DFT (r2SCAN) gives a regular Si-Si bond with added F near the interface of SiO2 on Si(001) (0.2 Å into the a-SiO2 from interface 2) (remark: one site in one model; the passivant doesn't stay bonded at the defect; the same calculation in HSE06 missed its lab check) an E(+1/-1) − E_V, with E_V of Si of 0.33 eV.